When a surface O atom (bonded to 2 Hf, and to Si of the adsorbate; 0.1 Å below the adsorbate-free surface's top heavy atom) beside reacted Si(OEt)4 (split into C6H15O3Si (on Hf and O) and C2H5O (on Hf)) on surface-fluorinated monoclinic HfO2(001) bearing 7.6 bridging fluorine atoms per square nanometer (surface coverage 0.95 nm⁻²) is calculated with r2SCAN ΔSCF on r2SCAN+rVV10 geometries (remark: its lab check passed, but had no case like this; one of several forms of this termination; the surface is metastable, as it has a lower form; other products may be lower), the O 1s core-level binding energy (CLBE, from the surface's pre-adsorption vacuum level, aligned to one measured peak) is 537.48 eV, the binding energy offset of the oxygen 1s photoemission peak from the substrate's own peak is 1.04 eV, the initial-state contribution to the O 1s core-level shift relative to the substrate peak is 0.33 eV and the O 1s XPS shift due to final-state effects, measured from the substrate's own peak is 0.71 eV.

When an O atom (in a molecule with no bond to the surface; bonded to H and C; accepting an H bond from O, donating an H bond to O; one of 2 alike) of intact adsorbed ethylene glycol on low-cristobalite SiO2 (101) facet terminated by single silanols at 4.9/nm² (surface coverage 0.61 nm⁻²) is calculated with HSE06 ΔSCF on r2SCAN+rVV10 geometries (remark: its lab check passed, but had no case like this), the O 1s core-level binding energy (CLBE, from the surface's pre-adsorption vacuum level, aligned to one measured peak) is 539.03 eV and the binding energy offset of the oxygen 1s photoemission peak from the substrate's own peak is 1.08 eV.